Simulation summary

Within DFT (PBE), RuNiAl2 in P4/mmm, no. 123 is found to have an elastic stiffness constant C13 of 114.7 GPa, an elastic stiffness constant C33 of 312.0 GPa and an elastic stiffness constant C44 of 106.3 GPa.

BaSrH4 in P4/mmm was studied in DFT (PBEsol), where its elastic stiffness constant C13 equals 21.05 GPa, its elastic stiffness constant C33 equals 63.28 GPa, its elastic stiffness constant C44 equals 22.11 GPa, its Poisson's ratio (Voigt–Reuss–Hill average) equals 0.242, its longitudinal wave velocity of the polycrystalline aggregate equals 4.232 km/s and its polycrystalline shear wave velocity equals 2.470 km/s.

Within PBE+D3, LiSbS2 in R-3m, no. 166 is found to have an elastic stiffness constant C13 of 25.38 GPa, an elastic stiffness constant C33 of 73.04 GPa, an elastic stiffness constant C44 of 27.34 GPa, a Poisson's ratio (Voigt–Reuss–Hill average) of 0.235, a longitudinal wave velocity of the polycrystalline aggregate of 4.763 km/s and a polycrystalline shear wave velocity of 2.802 km/s.

Al3PAs2 in P3m1, no. 156 was studied in DFT (PBE), where its elastic stiffness constant C13 equals 35.88 GPa, its elastic stiffness constant C33 equals 144.8 GPa, its elastic stiffness constant C44 equals 37.20 GPa, its Poisson's ratio (Voigt–Reuss–Hill average) equals 0.255, its empirically predicted hardness HV equals 6.364 GPa and its longitudinal wave velocity of the polycrystalline aggregate equals 6.329 km/s.